First-principles data

We ran r2SCAN+rVV10 on a Mo_{Ga} center in tetragonal ordered Ga0.5Al0.5Sb [P-4m2] (an ordered alloy) and found that its Q_Bader(Mo), q = +1 is 0.60 e.